Within B2GP-PLYP-D3(BJ)//ωB97X-D3(BJ), the gas-phase dissociation ZnEt2(NHMe2) → ZnEt(NHMe2) + C2H5 (remark: not checked against measurements) is found to have a BDE(0 K) of 2.85 eV.
Within r2SCAN-D4//ωB97X-D3(BJ), the gas-phase dissociation AsHMe2 → AsHMe + CH3 (remark: not checked against measurements) is found to have a BDE(0 K) of 2.48 eV.
the gas-phase dissociation Nb(NtBu)(NEt2)3 → Nb(NtBu)(NEt2)2 + NEt2 was studied in PBE0-D3(BJ)//ωB97X-D3(BJ) (remark: not checked against measurements), where its BDE(0 K) equals 3.47 eV.
Within r2SCAN-D4//ωB97X-D3(BJ), the gas-phase dissociation Ir(SiH3)(CO)3 → Ir(CO)3 + SiH3 (remark: not checked against measurements) is found to have a BDE(0 K) of 2.95 eV.
the gas-phase dissociation SiH3(NMe2) → SiH2(NMe2) + H was studied in ωB97M-V//ωB97X-D3(BJ) (remark: not checked against measurements), where its BDE(0 K) equals 3.79 eV.
Within PBE0-D3(BJ)//ωB97X-D3(BJ), the gas-phase dissociation Hf(EtCp)(NMe2) → Hf(NMe2) + EtCp (remark: not checked against measurements) is found to have a BDE(0 K) of 4.12 eV.
Within PBE0-D3(BJ)//ωB97X-D3(BJ), the gas-phase dissociation AlMe2(SH) → AlMe2 + SH (remark: not checked against measurements) is found to have a BDE(0 K) of 4.09 eV.
the gas-phase dissociation ScO(OH) → Sc(OH) + O was studied in CCSD(T)//ωB97X-D3(BJ) (remark: not checked against measurements), where its BDE(0 K) equals 6.55 eV.
the gas-phase dissociation GaH(OMe) → GaH + OCH3 was studied in r2SCAN-D4//ωB97X-D3(BJ) (remark: not checked against measurements), where its BDE(0 K) equals 2.40 eV.
Within r2SCAN-D4//ωB97X-D3(BJ), the splitting of a free SnH<sub>2</sub>(C<sub>2</sub>H<sub>4</sub>) molecule into neutral SnH(C<sub>2</sub>H<sub>4</sub>) and H fragments (remark: not checked against measurements) is found to have a BDE(0 K) of 2.47 eV.
gas-phase Co(C<sub>2</sub>H<sub>4</sub>)<sub>2</sub> fragmentation yielding Co(C<sub>2</sub>H<sub>4</sub>) and C<sub>2</sub>H<sub>4</sub> was studied in ωB97M-V//ωB97X-D3(BJ) (remark: not checked against measurements; spin-contaminated; a ground state's spin is unsure), where its BDE(0 K) equals 1.65 eV.
the gas-phase dissociation Ta(O)Me → TaMe + O was studied in PBE0-D3(BJ)//ωB97X-D3(BJ) (remark: not checked against measurements), where its BDE(0 K) equals 7.98 eV.
Within ωB97M-V//ωB97X-D3(BJ), the splitting of a free IrHF<sub>2</sub> molecule into neutral IrHF and F fragments (remark: not checked against measurements; a ground state's spin is unsure) is found to have a BDE(0 K) of 4.69 eV.
Within r2SCAN-D4//ωB97X-D3(BJ), the gas-phase dissociation EtNH2 → CH2NH2 + CH3 (parent molecule: ethylamine) (remark: not checked against measurements) is found to have a BDE(0 K) of 3.12 eV.
gas-phase AlH<sub>2</sub>(OSiH<sub>3</sub>) fragmentation yielding AlH<sub>2</sub> and SiH<sub>3</sub>O was studied in ωB97M-V//ωB97X-D3(BJ) (remark: not checked against measurements), where its BDE(0 K) equals 5.85 eV.
the gas-phase dissociation RhCl(CO)3 → RhCl(CO)2 + CO was studied in B2GP-PLYP-D3(BJ)//ωB97X-D3(BJ) (remark: not checked against measurements), where its BDE(0 K) equals 1.40 eV.
Within PBE0-D3(BJ)//ωB97X-D3(BJ), the gas-phase dissociation Si(OH)2(OEt) → Si(OH)2 + OEt (remark: not checked against measurements; a structure keeps a stray imaginary mode) is found to have a BDE(0 K) of 2.79 eV.
the gas-phase dissociation MoCl3(OiPr) → MoCl2(OiPr) + Cl was studied in ωB97M-V//ωB97X-D3(BJ) (remark: not checked against measurements), where its BDE(0 K) equals 3.34 eV.
the splitting of a free GaH(OH) molecule into neutral Ga(OH) and H fragments was studied in ωB97M-V//ωB97X-D3(BJ) (remark: not checked against measurements), where its BDE(0 K) equals 0.99 eV.
Within B2GP-PLYP-D3(BJ)//ωB97X-D3(BJ), the splitting of a free SO<sub>2</sub>Br molecule into neutral SO<sub>2</sub> and Br fragments (remark: not checked against measurements) is found to have a BDE(0 K) of -0.02 eV.
the splitting of a free GeCl(OH)<sub>3</sub> molecule into neutral Ge(OH)<sub>3</sub> and Cl fragments was studied in r2SCAN-D4//ωB97X-D3(BJ) (remark: not checked against measurements), where its BDE(0 K) equals 4.02 eV.
Within r2SCAN-D4//ωB97X-D3(BJ), the splitting of a free CHF<sub>2</sub>CF<sub>2</sub> molecule into neutral C<sub>2</sub>F<sub>4</sub> and H fragments (parent molecule: 1,1,2,2-tetrafluoroethyl radical) (remark: not checked against measurements) is found to have a BDE(0 K) of 2.23 eV.
Within B2GP-PLYP-D3(BJ)//ωB97X-D3(BJ), gas-phase MnI(CO)<sub>4</sub> fragmentation yielding MnI(CO)<sub>3</sub> and CO (remark: not checked against measurements; a ground state's spin is unsure) is found to have a BDE(0 K) of 1.46 eV.
the gas-phase dissociation GeMe(OMe)2 → Ge(OMe)2 + CH3 was studied in ωB97M-V//ωB97X-D3(BJ) (remark: not checked against measurements), where its BDE(0 K) equals 0.92 eV.
Within r2SCAN-D4//ωB97X-D3(BJ), the gas-phase dissociation GaMe2Ph → GaMe2 + Ph (remark: not checked against measurements) is found to have a BDE(0 K) of 3.46 eV.
Within PBE0-D3(BJ)//ωB97X-D3(BJ), the gas-phase dissociation InMe3(NMe3) → InMe2(NMe3) + CH3 (remark: not checked against measurements) is found to have a BDE(0 K) of 2.74 eV.
the gas-phase dissociation As(NMe2) → As + NMe2 was studied in r2SCAN-D4//ωB97X-D3(BJ) (remark: not checked against measurements; a ground state's spin is unsure), where its BDE(0 K) equals 2.15 eV.
the splitting of a free SnBrI<sub>2</sub> molecule into neutral SnI<sub>2</sub> and Br fragments was studied in B2GP-PLYP-D3(BJ)//ωB97X-D3(BJ) (remark: not checked against measurements), where its BDE(0 K) equals 1.55 eV.
the gas-phase dissociation Te(tBu) → Te + tBu was studied in ωB97M-V//ωB97X-D3(BJ) (remark: not checked against measurements), where its BDE(0 K) equals 1.98 eV.
the gas-phase dissociation SiF2(NEtMe) → SiF2 + NEtMe was studied in CCSD(T)//ωB97X-D3(BJ) (remark: not checked against measurements), where its BDE(0 K) equals 2.03 eV.
the gas-phase dissociation GaMe(OAc) → GaMe + OAc was studied in PBE0-D3(BJ)//ωB97X-D3(BJ) (remark: not checked against measurements), where its BDE(0 K) equals 3.00 eV.
Within ωB97M-V//ωB97X-D3(BJ), gas-phase Co(SiCl<sub>3</sub>)(CO) fragmentation yielding Co(SiCl<sub>3</sub>) and CO (remark: not checked against measurements) is found to have a BDE(0 K) of 1.27 eV.